Simulation summary

When V6PdSi (Pm-3) is calculated with r2SCAN, the optical dielectric constant (real part, 633 nm) is -14 and the ε″(633 nm) is 33.
When Ta14NbAl (Cmmm) is calculated with r2SCAN, the optical dielectric constant (real part, 633 nm) is -7.9 and the ε″(633 nm) is 15.